| Crystal | Space group | Case | Method | Distance of the gallium atom from its nominal lattice position [Å] |
|---|---|---|---|---|
| zinc-blende BP | - | Ga_B, neutral | DFT (r2SCAN) | 0.00 |
| β-Si3N4 | - | Ga_Si, charge -1 | DFT (r2SCAN) | 0.04 |
| c-BN | - | Ga_B, neutral | DFT (r2SCAN) | 0.00 |
| MgO | Fm-3m | Ga on Mg's site, charge +1 | DFT (r2SCAN) | 0.00 |